Li2BaO2 (I4/mcm) by r2SCAN -> cell volume per atom 13.9 Å³/atom
CaIn$_2$Se$_4$ (I$\bar{4}$, tetragonal) by HSE06+D3 -> cell volume per atom 27.0 Å³/atom